According to DFT-r2SCAN, gold diffusion in the Rh lattice (remark: this method missed its lab check) has an E$_{m}$ of the substitutional Au–Rh vacancy pair of 1.88 eV.